DFT (PBEsol) run on tetragonal Sc4FeCo (P4/mmm, no. 123) finished: average volume per atom = 18 Å^3/atom